Computed values

| Compound | Space group | Case | Method | Γ_4ph/Γ_total of heat-carrying phonons at room temperature (r2SCAN+U, BTE) [%] | Phonon mean free path at 50% cumulative lattice thermal conductivity at room temperature (BTE, r2SCAN+U) [nm] |
|---|---|---|---|---|---|
| CaCuV2O7 | P21/c | temperature: 300 | r²SCAN+U | 11.3 | 13.5 |